We ran RPBE//PBE0-D3(BJ) on the gas-phase reaction Nb3F15 → 3 NbF5 (remark: not checked against measurements) and found that its heat of dissociation at 298 K is 46.0 kJ/mol.

When the gas-phase reaction [NbMe5]2 → 2 NbMe5 is calculated with ωB97M-V//PBE0-D3(BJ) (remark: not checked against measurements; the dimer is a loose pair), the ΔH_diss at 298 K is 12.9 kJ/mol, the reaction free energy at 298 K and 1 bar is -33 kJ/mol, the reaction free energy at 500 K and 1 bar is -69 kJ/mol and the reaction free energy at 700 K and 1 bar is -104 kJ/mol.

We ran PBE0-D3(BJ) on the gas-phase reaction [InCl2(SMe)]2 → 2 InCl2(SMe) (remark: not checked against measurements) and found that its ΔH_diss at 298 K is 176.0 kJ/mol and its reaction entropy change at 298 K, 1 bar is 207 J/(mol K).

We ran r2SCAN-D4//PBE0-D3(BJ) on the gas-phase reaction [V(SMe)4]2 → 2 V(SMe)4 (remark: not checked against measurements; a ground state's spin is unsure) and found that its ΔH_diss at 298 K is 94.7 kJ/mol.

When the gas-phase reaction [GaH2(OtBu)]2 → 2 GaH2(OtBu) is calculated with ωB97M-V//PBE0-D3(BJ) (remark: not checked against measurements), the ΔH_diss at 298 K is 199.6 kJ/mol, the reaction free energy at 298 K and 1 bar is 137 kJ/mol, the reaction free energy at 500 K and 1 bar is 92 kJ/mol and the reaction free energy at 700 K and 1 bar is 48 kJ/mol.

When the gas-phase reaction [Sn(OiPr)4]2 → 2 Sn(OiPr)4 is calculated with ωB97M-V//PBE0-D3(BJ) (remark: not checked against measurements), the ΔH_diss at 298 K is 143.9 kJ/mol, the reaction free energy at 298 K and 1 bar is 79 kJ/mol, the reaction free energy at 500 K and 1 bar is 35 kJ/mol and the reaction free energy at 700 K and 1 bar is -8 kJ/mol.

We ran ωB97M-V//PBE0-D3(BJ) on the gas-phase reaction [TiEt4]2 → 2 TiEt4 (remark: not checked against measurements; the dimer is a loose pair) and found that its ΔH_diss at 298 K is 20.8 kJ/mol, its reaction free energy at 298 K and 1 bar is -39 kJ/mol, its reaction free energy at 500 K and 1 bar is -85 kJ/mol and its reaction free energy at 700 K and 1 bar is -130 kJ/mol.

When the gas-phase reaction [BCl2(OMe)]2 → 2 BCl2(OMe) is calculated with r2SCAN-D4//PBE0-D3(BJ) (remark: not checked against measurements), the ΔH_diss at 298 K is 28.3 kJ/mol.

When the gas-phase reaction Ru2Cl8 → 2 RuCl4 is calculated with ωB97M(2)//PBE0-D3(BJ) (remark: not checked against measurements; a ground state's spin is unsure), the heat of dissociation at 298 K is 97.9 kJ/mol.

We ran r2SCAN-D4//PBE0-D3(BJ) on the gas-phase reaction Hf2F8 → 2 HfF4 (remark: not checked against measurements) and found that its heat of dissociation at 298 K is 97.3 kJ/mol.

When the gas-phase reaction [ZnMe(SH)]2 → 2 ZnMe(SH) is calculated with ωB97M-V//PBE0-D3(BJ) in PySCF (remark: not checked against measurements), the ΔH_diss at 298 K is 84.7 kJ/mol.

We ran r2SCAN+rVV10//PBE0-D3(BJ) on the gas-phase reaction Zr2I8 → 2 ZrI4 (remark: not checked against measurements) and found that its heat of dissociation at 298 K is 27.8 kJ/mol.

We ran ωB97M(2)//PBE0-D3(BJ) on the gas-phase reaction [Ga(NHMe)3]2 → 2 Ga(NHMe)3 (remark: not checked against measurements) and found that its ΔH_diss at 298 K is 167.3 kJ/mol.

We ran r2SCAN-D4//PBE0-D3(BJ) on the gas-phase reaction [V(iPr)4]2 → 2 V(iPr)4 (remark: not checked against measurements; a ground state's spin is unsure; the dimer is a loose pair) and found that its ΔH_diss at 298 K is 14.8 kJ/mol.

We ran PBE0-D3(BJ) on the gas-phase reaction [Cu(NH2)]2 → 2 Cu(NH2) (remark: not checked against measurements) and found that its ΔH_diss at 298 K is 234.1 kJ/mol and its reaction entropy change at 298 K, 1 bar is 179 J/(mol K).

When the gas-phase reaction Ru2F10 → 2 RuF5 is calculated with ωB97M-V//PBE0-D3(BJ) (remark: not checked against measurements; spin-contaminated; a ground state's spin is unsure), the heat of dissociation at 298 K is 193.2 kJ/mol.

We ran ωB97M(2)//PBE0-D3(BJ) on the gas-phase reaction [BMe3]2 → 2 BMe3 (remark: not checked against measurements; the dimer is a loose pair) and found that its ΔH_diss at 298 K is 5.6 kJ/mol.

When the gas-phase reaction [Zn(Me-amd)2]2 → 2 Zn(Me-amd)2 (Me-amd: N,N'-dimethylacetamidinato) is calculated with r2SCAN-D4//PBE0-D3(BJ) (remark: not checked against measurements), the ΔH_diss at 298 K is 141.0 kJ/mol.

We ran PBE0-D3(BJ) on the gas-phase reaction Rh2Cl6 → 2 RhCl3 (remark: not checked against measurements; a ground state's spin is unsure) and found that its heat of dissociation at 298 K is 178.8 kJ/mol and its ΔS at 298 K and 1 bar is 195 J/(mol K).

We ran ωB97M-V//PBE0-D3(BJ) on the gas-phase reaction [ZnH(OMe)]2 → 2 ZnH(OMe) (remark: not checked against measurements) and found that its ΔH_diss at 298 K is 166.7 kJ/mol, its reaction free energy at 298 K and 1 bar is 122 kJ/mol, its reaction free energy at 500 K and 1 bar is 91 kJ/mol and its reaction free energy at 700 K and 1 bar is 60 kJ/mol.

We ran ωB97M-V//PBE0-D3(BJ) on the gas-phase reaction [Nb(NMe2)5]2 → 2 Nb(NMe2)5 (remark: not checked against measurements; the dimer is a loose pair) and found that its ΔH_diss at 298 K is 34.1 kJ/mol, its reaction free energy at 298 K and 1 bar is -27 kJ/mol, its reaction free energy at 500 K and 1 bar is -73 kJ/mol and its reaction free energy at 700 K and 1 bar is -117 kJ/mol.

We ran ωB97M(2)//PBE0-D3(BJ) on the gas-phase reaction [GaI3]2 → 2 GaI3 and found that its ΔH_diss at 298 K is 74.1 kJ/mol.

When the gas-phase reaction [In(tBu)3]2 → 2 In(tBu)3 is calculated with PBE0-D3(BJ) (remark: the dimer is a loose pair), the ΔH_diss at 298 K is 40.1 kJ/mol and the reaction entropy change at 298 K, 1 bar is 192 J/(mol K).

When the gas-phase reaction [Ti(OiPr)4]2 → 2 Ti(OiPr)4 is calculated with r2SCAN-D4//PBE0-D3(BJ) (remark: not checked against measurements), the ΔH_diss at 298 K is 80.8 kJ/mol.